According to optB88-vdW//rev-vdW-DF2, the reaction N2H4* → 2 NH2* on Ru(0001) precovered with 1.9 (EtCp) per nm² (slab cell with a surface area of 1.59 nm²) (remark: the same calculation in rev-vdW-DF2 missed its lab check on clean surfaces' barriers; the clean surface's cell may differ in width) has a transition-state energy relative to that on the clean surface, both referenced to the gas phase of 0.56 eV.